Simulation summary

We ran B3LYP-D4/C-PCM on the third transition state for Si–N bond cleavage by aqueous OH⁻ in the silicon nitride cluster model SiF3-NHSiH3 (4 further explicit waters, etchant at 1 mol/L, associative path; at this point: H transfer) and found that its internuclear distance of the scissile Si–N bond to the leaving group is 1.998 Å and its modulus of the imaginary frequency ωi is 694 cm^-1. When the first transition state for Si-N bond breaking in silicon nitride wet etching (cluster model Si(OH)2F-NHSiH3, aqueous, H2O attack assisted by NH3) (3 further explicit waters, etchant at 1 mol/L, associative path; at this point: Si-O forms and H transfer) is calculated with B3LYP-D4/C-PCM, the internuclear distance of the scissile Si–N bond to the leaving group is 1.722 Å, the modulus of the imaginary frequency ωi is 132 cm^-1, the length of the partially formed Si-O bond is 2.366 Å and the ∠(forming bond, bond to LG) is 84 °. We ran B3LYP-D4/C-PCM on the second reaction intermediate of aqueous-phase cleavage of SiF3-N(CH3)2, a SiCN cluster model, at the Si-N bond by HF accompanied by H3O⁺ (3 further explicit waters, etchant at 1 mol/L, its parts already together, associative path; at this point: adduct) and found that its internuclear distance of the scissile Si–N bond to the leaving group is 1.939 Å, its silicon–oxygen distance in the new bond is 1.880 Å and its entering group–reaction centre–leaving group bond angle is 176 °. When the first intermediate in the aqueous cleavage of the Si-N bond of Si(OH)3-NHSi(OH)3 (a cluster model of silicon nitride) by OH⁻ with N(CH3)4⁺ (3 further explicit waters, etchant at 1 mol/L, its parts already together, associative path; at this point: adduct) is calculated with B3LYP-D4/C-PCM, the internuclear distance of the scissile Si–N bond to the leaving group is 1.754 Å. We ran B3LYP-D4/C-PCM on the first activated complex in the wet etching of the Si-N bond of silicon nitride cluster Si(NHSiH3)(OH)2-NHSiH3 by HF2⁻ with NH4⁺ in water (3 further explicit waters, etchant at 1 mol/L, its parts already together, associative path; at this point: Si-F forms) and found that its internuclear distance of the scissile Si–N bond to the leaving group is 1.722 Å, its modulus of the imaginary frequency ωi is 98 cm^-1, its length of the partially formed Si-F bond is 2.293 Å and its ∠(forming bond, bond to LG) is 82 °. When the second reaction intermediate for Si–N bond cleavage by HF in the silicon nitride cluster model Si(NH2)2(OH)-NHSiH3 in aqueous solution (6 further explicit waters, etchant at 1 mol/L, associative path; at this point: adduct) is calculated with B3LYP-D4/C-PCM, the internuclear distance of the scissile Si–N bond to the leaving group is 1.738 Å. When the third transition state in the aqueous cleavage of the Si-N bond of SiF3-NHCH3 (a cluster model of SiCN) by HF with H3O⁺ (3 further explicit waters, etchant at 1 mol/L, its parts already together, associative path; at this point: Si-N breaks and H transfer) is calculated with B3LYP-D4/C-PCM, the internuclear distance of the scissile Si–N bond to the leaving group is 2.735 Å and the modulus of the imaginary frequency ωi is 172 cm^-1. When the first intermediate in the aqueous cleavage of the Si-N bond of SiF2-NH in the ring SiF2NH(SiH2NH) (a cluster model of silicon nitride) by water (helped by H3PO4) (3 further explicit waters, etchant at 1 mol/L, associative path; at this point: adduct) is calculated with B3LYP-D4/C-PCM, the internuclear distance of the scissile Si–N bond to the leaving group is 1.787 Å, the silicon–oxygen distance in the new bond is 1.857 Å and the entering group–reaction centre–leaving group bond angle is 174 °. We ran B3LYP-D4/C-PCM on intermediate no. 3 in the aqueous reaction of the H2F3⁻ anion that cleaves the Si-N bond of Si(NH2)2(OH)-N(SiH3)2, a silicon-nitride cluster model (3 further explicit waters, etchant at 1 mol/L, associative path; at this point: adduct) and found that its internuclear distance of the scissile Si–N bond to the leaving group is 1.823 Å. When the fourth transition state in the aqueous cleavage of the Si-N bond of SiF3-N(SiH3)2 (a cluster model of silicon nitride) by acid hydrolysis with H3O⁺ (2 further explicit waters, etchant at 1 mol/L, associative path; at this point: Si-N breaks) is calculated with B3LYP-D4/C-PCM, the internuclear distance of the scissile Si–N bond to the leaving group is 2.688 Å and the modulus of the imaginary frequency ωi is 124 cm^-1. We ran B3LYP-D4/C-PCM on the third TS in the aqueous-phase cleavage of the Si-N bond of Si(CH3)(OH)2-NHSiH3 (a cluster model of SiCN) by HF2⁻ anion with NH4⁺ cation (3 further explicit waters, etchant at 1 mol/L, its parts already together, associative path; at this point: Si-N breaks) and found that its internuclear distance of the scissile Si–N bond to the leaving group is 2.393 Å and its modulus of the imaginary frequency ωi is 135 cm^-1. We ran B3LYP-D4/C-PCM on the third intermediate in the aqueous cleavage of the Si-N bond of SiF3-N(SiH3)2 (a cluster model of silicon nitride) by HF2⁻ (2 further explicit waters, etchant at 1 mol/L, associative path; at this point: adduct) and found that its internuclear distance of the scissile Si–N bond to the leaving group is 2.003 Å. When the second transition state in the aqueous cleavage of the Si-N bond of Si(CH3)(NH2)2-NHSiH3 (a cluster model of SiCN) by HF2⁻ with NH4⁺ (3 further explicit waters, etchant at 1 mol/L, its parts already together, associative path; at this point: H transfer) is calculated with B3LYP-D4/C-PCM, the internuclear distance of the scissile Si–N bond to the leaving group is 1.732 Å and the modulus of the imaginary frequency ωi is 1038 cm^-1. We ran B3LYP-D4/C-PCM on the aqueous-phase TS2 for Si-N bond dissociation of the silicon nitride cluster SiF3-NHSi(NH2)3 by F⁻ (3 further explicit waters, etchant at 1 mol/L, associative path; at this point: Si-O forms) and found that its internuclear distance of the scissile Si–N bond to the leaving group is 1.771 Å, its modulus of the imaginary frequency ωi is 98 cm^-1, its length of the partially formed Si-O bond is 2.589 Å and its ∠(forming bond, bond to LG) is 82 °. We ran B3LYP-D4/C-PCM on the second transition state for Si–N bond breaking in aqueous SiCN etching by H2O with the aid of NH3 (cluster model Si(CH3)2(NH2)-NHSiH3) (3 further explicit waters, etchant at 1 mol/L, associative path; at this point: Si-N breaks and 2 H transfers) and found that its internuclear distance of the scissile Si–N bond to the leaving group is 1.979 Å and its modulus of the imaginary frequency ωi is 1030 cm^-1. We ran B3LYP-D4/C-PCM on the second intermediate in the aqueous cleavage of the Si-N bond of Si(NH2)F2-NHSiH3 (a cluster model of silicon nitride) by HF with HCl (3 further explicit waters, etchant at 1 mol/L, its parts already together, associative path; at this point: adduct) and found that its internuclear distance of the scissile Si–N bond to the leaving group is 1.821 Å. When the third transition state in the aqueous cleavage of the Si-N bond of Si(OH)3-NH2 (a cluster model of silicon nitride) by HF2⁻ (1 further explicit water, etchant at 1 mol/L, associative path; at this point: Si-N breaks) is calculated with B3LYP-D4/C-PCM, the internuclear distance of the scissile Si–N bond to the leaving group is 2.393 Å and the modulus of the imaginary frequency ωi is 181 cm^-1. When the first intermediate in the aqueous cleavage of the Si-N bond of Si(OSiH3)2(NH2)-NHSiH3 (a cluster model of silicon oxynitride) by HF with HCl (3 further explicit waters, etchant at 1 mol/L, its parts already together, associative path; at this point: adduct) is calculated with B3LYP-D4/C-PCM, the internuclear distance of the scissile Si–N bond to the leaving group is 1.717 Å, the silicon–fluorine distance in the new bond is 1.731 Å and the entering group–reaction centre–leaving group bond angle is 91 °. We ran B3LYP-D4/C-PCM on the fourth transition state in the aqueous cleavage of the Si-N bond of Si(OSiH3)2(NH2)-NHSiH3 (a cluster model of silicon oxynitride) by HF2⁻ with NH4⁺ (3 further explicit waters, etchant at 1 mol/L, its parts already together, associative path; at this point: Si-N breaks) and found that its internuclear distance of the scissile Si–N bond to the leaving group is 3.021 Å and its modulus of the imaginary frequency ωi is 69 cm^-1. We ran B3LYP-D4/C-PCM on the transition state in the aqueous cleavage of the Si-N bond of Si(CH3)3-NHSiH3 (a cluster model of SiCN) by HF with H3PO4 (3 further explicit waters, etchant at 1 mol/L, its parts already together, direct path with no adduct; at this point: Si-F forms, Si-N breaks and H transfer) and found that its internuclear distance of the scissile Si–N bond to the leaving group is 1.941 Å, its modulus of the imaginary frequency ωi is 67 cm^-1, its length of the partially formed Si-F bond is 2.598 Å and its ∠(forming bond, bond to LG) is 178 °. We ran B3LYP-D4/C-PCM on the second transition state in the aqueous cleavage of the Si-N bond of Si(NH2)3-NH2 (a cluster model of silicon nitride) by HF2⁻ (no further explicit waters, etchant at 1 mol/L, associative path; at this point: Si-N breaks) and found that its internuclear distance of the scissile Si–N bond to the leaving group is 2.664 Å and its modulus of the imaginary frequency ωi is 121 cm^-1. When the first intermediate in the aqueous cleavage of the Si-N bond of Si(NH2)(OH)2-N(SiH3)2 (a cluster model of silicon nitride) by HF2⁻ with NH4⁺ (3 further explicit waters, etchant at 1 mol/L, its parts already together, associative path; at this point: adduct) is calculated with B3LYP-D4/C-PCM, the internuclear distance of the scissile Si–N bond to the leaving group is 1.754 Å, the silicon–fluorine distance in the new bond is 1.732 Å and the entering group–reaction centre–leaving group bond angle is 92 °. When the seventh intermediate in the aqueous cleavage of the Si-N bond of Si(NH2)2F-N(SiH3)2 (a cluster model of silicon nitride) by water (helped by NH3) (3 further explicit waters, etchant at 1 mol/L, associative path; at this point: adduct) is calculated with B3LYP-D4/C-PCM, the internuclear distance of the scissile Si–N bond to the leaving group is 2.099 Å. We ran B3LYP-D4/C-PCM on the second transition state in the aqueous cleavage of the Si-N bond of Si(NH2)F2-N(SiH3)2 (a silicon nitride cluster model) by HF with HCl (3 further explicit waters, etchant at 1 mol/L, its parts already together, associative path; at this point: Si-O forms and H transfer) and found that its internuclear distance of the scissile Si–N bond to the leaving group is 1.776 Å, its modulus of the imaginary frequency ωi is 333 cm^-1, its length of the partially formed Si-O bond is 2.123 Å and its ∠(forming bond, bond to LG) is 177 °.